Computed values

When Au2CuSn (space group Fm-3m) is calculated with rev-vdW-DF2, the density of states within about 0.2 eV of the Fermi energy is 0.266 states/eV per atom and the mean Fermi velocity ⟨v_F⟩ is 8.833 10⁵ m/s.
When monoclinic Ga3BP2Sb2 (space group Cm) (+4.5% [100]/[010] shear strain) is calculated with r²SCAN, the density of states within about 0.2 eV of the Fermi energy is 0.039 states/eV per atom, the total energy per atom referenced to zero strain is 7.457 meV atom⁻¹ and the shear stress τ is 2.384 GPa.
We ran optPBE-vdW on tetragonal Pt2Mo3W3 (space group P-4m2) (-1.2% biaxial strain parallel to (001)) and found that its density of states within about 0.2 eV of the Fermi energy is 0.843 states/eV per atom, its total energy per atom referenced to zero strain is 4.246 meV atom⁻¹ and its direction-averaged in-plane stress σ_ip (positive for tension) is -3.364 GPa.
We ran r²SCAN+rVV10 on TiNbRu2Co2 (space group Imm2) and found that its density of states within about 0.2 eV of the Fermi energy is 1.172 states/eV per atom.
We ran PBEsol on Mn3Si (space group Pm-3n) (at 6 GPa) and found that its density of states within about 0.2 eV of the Fermi energy is 1.386 states/eV per atom, its spin polarization P close to the Fermi level is 32.48 % and its largest local spin magnetic moment μ_spin is 0.489 μB. Experimentally, Mn3Si (D0_3, Fm-3m) at ambient pressure has an ordered moment of 0.19 μB (for Mn, 4.2 K, B/D sites).
We ran r²SCAN+SOC on LaNiAs2 (space group P4/nmm) (+1% biaxial strain in the (001) plane) and found that its density of states within about 0.2 eV of the Fermi energy is 0.717 states/eV per atom.
When tetragonal HgAg3Y4 (space group P4/mmm) is calculated with HSE06, the density of states within about 0.2 eV of the Fermi energy is 0.517 states/eV per atom.
When Rh4NiCu5 (space group P3m1) (-1% biaxial strain in the (0001) plane) is calculated with r²SCAN, the density of states within about 0.2 eV of the Fermi energy is 0.796 states/eV per atom, the spin polarization P close to the Fermi level is -17.33 %, the largest local spin magnetic moment μ_spin is 0.813 μB, the total energy per atom referenced to zero strain is 3.292 meV atom⁻¹ and the direction-averaged in-plane stress σ_ip (positive for tension) is -4.430 GPa.
When tetragonal Ni2PtMn (space group P4/mmm) is calculated with PBEsol+SOC, the density of states within about 0.2 eV of the Fermi energy is 1.087 states/eV per atom, the largest local spin magnetic moment μ_spin is 3.277 μB and the maximum magnitude of the site-projected orbital moment is 0.075 μB.
We ran LDA on ScZr2Au3Al3 (space group Amm2) (+2% biaxial strain in the (001) plane, other dimensions held) and found that its density of states within about 0.2 eV of the Fermi energy is 0.439 states/eV per atom, its total energy per atom referenced to zero strain is 13.72 meV atom⁻¹ and its direction-averaged in-plane stress σ_ip (positive for tension) is 5.845 GPa.
When trigonal PtNbS3Se (space group P3m1) is calculated with r²SCAN, the density of states within about 0.2 eV of the Fermi energy is 0.381 states/eV per atom.
We ran WC on tetragonal Cr4ScC4 (space group I4/m) (pressurized to 4 GPa) and found that its density of states within about 0.2 eV of the Fermi energy is 0.764 states/eV per atom.
When orthorhombic GaSc2Sb (space group Cmcm) (-2.4% uniaxial deformation along [001]) is calculated with PBEsol, the density of states within about 0.2 eV of the Fermi energy is 0.535 states/eV per atom, the total energy per atom referenced to zero strain is 3.301 meV atom⁻¹ and the uniaxial stress (tension positive) is -1.825 GPa.
When Au2AgIn (space group I4/mmm) (on the lattice of Au2CuIn) is calculated with MS1, the density of states within about 0.2 eV of the Fermi energy is 0.257 states/eV per atom and the mean Fermi velocity ⟨v_F⟩ is 14.10 10⁵ m/s.
We ran r²SCAN on rhombohedral Cu2Pd3 (space group R-3m) and found that its density of states within about 0.2 eV of the Fermi energy is 0.958 states/eV per atom, its isotropic shear modulus μ (Hill approximation) is 56.73 GPa, its Hill-averaged Young's modulus is 153.6 GPa, its elastic stiffness c11 is 275.7 GPa, its elastic stiffness c12 is 133.8 GPa and its elastic stiffness c13 is 119.3 GPa.
We ran r²SCAN on orthorhombic Ag3RhLa4 (space group Pmm2) (-1.5% biaxial strain parallel to (100)) and found that its density of states within about 0.2 eV of the Fermi energy is 0.836 states/eV per atom, its total energy per atom referenced to zero strain is 2.852 meV atom⁻¹ and its direction-averaged in-plane stress σ_ip (positive for tension) is -1.081 GPa.
We ran PBEsol+SOC on cubic Ni2Sc (space group Fd-3m) and found that its density of states within about 0.2 eV of the Fermi energy is 0.713 states/eV per atom.
When Cu3Mg (space group Pm-3m) (on the lattice of Cu3Ag) is calculated with PBEsol, the density of states within about 0.2 eV of the Fermi energy is 0.309 states/eV per atom, the isotropic shear modulus μ (Hill approximation) is 46.88 GPa, the Hill-averaged Young's modulus is 123.9 GPa, the elastic stiffness c11 is 146.8 GPa, the elastic stiffness c12 is 100.3 GPa and the elastic stiffness c44 is 74.72 GPa.
We ran r²SCAN on hexagonal Bi2Mn6P (space group P-62m) (moments aligned ferromagnetically) (remark: doubtful: it relaxed to a cell whose proportions differ from the given one's by over 8%) and found that its density of states within about 0.2 eV of the Fermi energy is 0.324 states/eV per atom, its spin polarization P close to the Fermi level is 72.12 % and its largest local spin magnetic moment μ_spin is 3.822 μB.
We ran PBEsol on BaEuAg2Cu2Ge4 (space group C222) (+2% uniaxial strain along [001], other dimensions held) (remark: doubtful) and found that its density of states within about 0.2 eV of the Fermi energy is 0.731 states/eV per atom.
When Lu5FeAg4 (space group P4/mmm) (on the lattice of Sc5FeAg4) is calculated with r²SCAN, the density of states within about 0.2 eV of the Fermi energy is 0.525 states/eV per atom.
We ran PBEsol+SOC on Fe2C (space group I4/mcm) (at 12 GPa) and found that its density of states within about 0.2 eV of the Fermi energy is 0.972 states/eV per atom, its largest local spin magnetic moment μ_spin is 1.477 μB and its maximum magnitude of the site-projected orbital moment is 0.021 μB.
We ran r²SCAN on monoclinic Ni7Ti2 (space group C2/m) and found that its density of states within about 0.2 eV of the Fermi energy is 0.889 states/eV per atom.
When hexagonal TlZr5 (space group P-62m) is calculated with AM05, the density of states within about 0.2 eV of the Fermi energy is 0.891 states/eV per atom.